[PBEsol] Si: silicon with 4 H added, structure 863fb0: ΔE vs. initial structure = -2.20 eV
[RPBE] Re10Ga11Si9 (P4, No. 75), (001) surface plane: Ead of C using RPBE = 2.36 eV, Ead of O using RPBE = -0.11 eV, DFT-RPBE ΔΔE_ads(C − O) = 2.47 eV
[r2SCAN+rVV10] SnGeSeS (P21/m), (100) surface: ionization potential (IP) = 4.95 eV
[LDA] NiSi2 on Si, type A, Pt first, 2/3 Sb in plane 0, doped to 3 × 10²⁰ cm⁻³: electron SBH = 0.000882 eV, interfacial work of separation = 2.18 J/m2, Fermi-level penetration into the slab's own bands = 0.00 eV, log10 specific contact resistivity, n-type = -9.40 Ω cm², log₁₀ ρc (p-type) = -8.57 Ω cm²
[r2SCAN+rVV10] BeTiN2 (P-3m1, No. 164): density ρ = 3.62 g/cm^3, cohesive energy per atom = 5.98 eV per atom
[DFT (r2SCAN)] ThHfSi (I4/mmm, No. 139), (001) surface plane: surface formation energy = 0.98 J/m2
[r2SCAN] GaAs, doped with 10^18.5 cm⁻³ Zn, grown at 520 °C with anion share 1 (remark: in holes, at the solubility limit): log10 of the doping limit in cm⁻³ = 19.70
[hybrid DFT (HSE06)] LuOF (F-43m, No. 216): net magnetic moment μ = 0.00 Bohr magnetons per atom
[hybrid DFT (HSE06)] NpO3 (I4/mcm): maximum local moment m_max = 0.88 Bohr magnetons, spontaneous magnetization = 0.00 T, min(E_non-FM) − EFM = -10 meV per magnetic atom
[r2SCAN+rVV10] Ca6MoH12 (R-3): density ρ = 2.40 g/cm^3, cohesive energy per atom = 3.03 eV per atom
[hybrid DFT (HSE06)] Rb2SbCl6 (P4/mmm, No. 123): theoretical band gap = 0.83 eV
[r2SCAN+rVV10] CsNO2 (Cmcm, No. 63), (010) surface plane: surface formation energy = 0.19 J/m2